SrGa2Ge in Pnma, No. 62 was studied in r2SCAN meta-GGA, where its absorption of a small sphere in water (400 to 700 nm) equals 13 μm²/μm³ and its absorption of a small sphere in water (700 to 1350 nm) equals 3.5 μm²/μm³. Within r2SCAN meta-GGA, Sc4Pt3Sn in R-3m, No. 166 is found to have an absorption of a small sphere in water (400 to 700 nm) of 21 μm²/μm³ and an absorption of a small sphere in water (700 to 1350 nm) of 6.2 μm²/μm³. Within r2SCAN meta-GGA, Sr4Cu3Zn in Pmm2, No. 25 is found to have an absorption of a small sphere in water (400 to 700 nm) of 40 μm²/μm³ and an absorption of a small sphere in water (700 to 1350 nm) of 6.5 μm²/μm³. ScAlGe2 in P4/mmm, No. 123 was studied in r2SCAN meta-GGA, where its absorption of a small sphere in water (400 to 700 nm) equals 11 μm²/μm³ and its absorption of a small sphere in water (700 to 1350 nm) equals 3.0 μm²/μm³. Ba4Hg3Tl in I4/mmm, No. 139 was studied in r2SCAN meta-GGA, where its absorption of a small sphere in water (400 to 700 nm) equals 42 μm²/μm³ and its absorption of a small sphere in water (700 to 1350 nm) equals 6.3 μm²/μm³. Within r2SCAN+rVV10, Ac4Bi2N2S in C2/m is found to have an absorption of a small sphere in water (400 to 700 nm) of 6.8 μm²/μm³ and an absorption of a small sphere in water (700 to 1350 nm) of 2.4 μm²/μm³. Sr2Pt3 in Immm, No. 71 was studied in r2SCAN meta-GGA, where its absorption of a small sphere in water (400 to 700 nm) equals 16 μm²/μm³ and its absorption of a small sphere in water (700 to 1350 nm) equals 6.4 μm²/μm³. Rh5Pt3 in Cmmm was studied in r2SCAN meta-GGA, where its absorption of a small sphere in water (400 to 700 nm) equals 7.3 μm²/μm³ and its absorption of a small sphere in water (700 to 1350 nm) equals 1.5 μm²/μm³. Within r2SCAN meta-GGA, MgAgAu4 in C2/m, No. 12 is found to have an absorption of a small sphere in water (400 to 700 nm) of 31 μm²/μm³ and an absorption of a small sphere in water (700 to 1350 nm) of 2.1 μm²/μm³. Li2MgIn in Fm-3m was studied in r2SCAN meta-GGA, where its absorption of a small sphere in water (400 to 700 nm) equals 11 μm²/μm³ and its absorption of a small sphere in water (700 to 1350 nm) equals 7.4 μm²/μm³. Within r2SCAN meta-GGA, Zr4AuGe in P4/mcc is found to have an absorption of a small sphere in water (400 to 700 nm) of 18 μm²/μm³ and an absorption of a small sphere in water (700 to 1350 nm) of 5.3 μm²/μm³. CaSc5Ga6 in C2/m, No. 12 was studied in r2SCAN meta-GGA, where its absorption of a small sphere in water (400 to 700 nm) equals 13 μm²/μm³ and its absorption of a small sphere in water (700 to 1350 nm) equals 4.5 μm²/μm³.